DFT results

rigid-ion Morse (force field) gives ordered SrZr0.5Ti0.5O3 (P4/mmm, No. 123) (at 10 GPa) a lowest Γ-point phonon frequency excluding acoustic modes (imaginary reported as negative) of -119.3 cm⁻¹.
r2SCAN gives Ba3ZrPb2O9 (P-3m1) a volume of 15.4 Å³ per atom.
PET-OMat-S+D3(BJ) (machine-learned potential) gives PbFCl-type lanthanum oxyiodide (remark: doubtful: it relaxed to a cell whose proportions differ from the given one's by over 8%) a bulk modulus B_0 of 30 GPa.
PBE predicts that titanium orthosilicate (Cmmm, No. 65) (on the lattice of SiGeO4) has a calculated energy band gap of 1.09 eV.
PBE gives Pt2Hg3Sn (R3m, No. 160) a D_calc of 13.34 g/cm^3, an average nearest-neighbour interatomic distance of 2.781 Å, a lattice parameter a of 4.596 Å, a lattice parameter c of 22.67 Å and a ⟨d⟩ from the Hg site to its 4 NNs of 2.844 Å.
SevenNet-l3i5 (machine-learned potential) predicts that cubic Y2O3 (Ia-3) has an E_form of -3.56 eV atom⁻¹. As measured, it has a formation enthalpy of -1905 kJ/mol (cubic, 298 K).
PBEsol gives ordered Cd0.5Hg0.5S (P-4m2, No. 115) (-0.75% biaxial strain in the (001) plane) a lattice parameter a of 4.120 Å, a lattice parameter c of 5.906 Å, a D_calc of 6.247 g/cm^3, an average nearest-neighbour interatomic distance of 2.529 Å, a minimum first-shell coordination distance d_min of Cd of 2.524 Å and a d_max from Cd to its first coordination shell of 2.524 Å.
PBE predicts that Al3PAsSb (Imm2, No. 44) has a volume of 24.6 Å³ per atom.
PBE predicts that zinc silicon nitride (P3m1, No. 156) (+2.25% biaxial strain in the (0001) plane) has a volume of 11.2 Å³ per atom.
LAK predicts that SnC7 (P-43m, No. 215) (on the lattice of GeC7) has a harmonic mean of the directional hole effective masses of 0.351 m₀.
r2SCAN gives SnGeO4 (Cmmm) an E_form of -1.83 eV atom⁻¹.
PBE gives GeSi3O8 (C2/m) a harmonic mean of the directional hole effective masses of 1.305 m₀.